First-principles data

According to PBEsol, MgZn3O4 (space group Pm) (remark: doubtful) has a static relative permittivity of 8.7. According to PBEsol, InAlN2 (space group P3m1) (remark: doubtful) has a static relative permittivity of 11.8. At the PBEsol level, KO$_{3}$I (space group P2$_{1}$/m) shows a static relative permittivity of 7.1. Experimentally, KO3I (P21/m) has a static permittivity of 16.9 (monoclinic, at 2 MHz). According to r²SCAN, Ba$_{4}$Ta$_{2}$O$_{9}$ (space group P6$_{3}$/m) has a static relative permittivity of 17.0.